We ran LAK on r2SCAN geometries on a Ga atom (bonded to 4 O at 1.84 to 1.95 Å) in low-density a-InGaZnO₄ (ρ = 4.75 g/cm³) (quenched sample no. 5, free of defects) (remark: such values missed their lab check; a learned potential made the glass) and found that its quadrupole coupling C_Q of ⁷¹Ga is 35.3 MHz.